Ti3PdNi2 (space group P4/mmm, #123)
functional: PET-OMat-S (machine-learned potential)
formation energy: -0.4 eV per atom

HfTi3O8 (space group Cm, #8)
functional: HSE06
calculated largest energy gap near the Fermi level: 3.817 eV
calculated energy separation between the highest filled and lowest empty states: 3.817 eV

CuHg2BS4 (100) surface (space group I-4, #82), 8.2 Å thick
functional: PET-OMAD-S (machine-learned potential)
E_surf: 0.7 J m⁻²

HfAgZn, (11-20) thin film, film thickness ~9 Å
functional: PBEsol
workfunction: 4.6 eV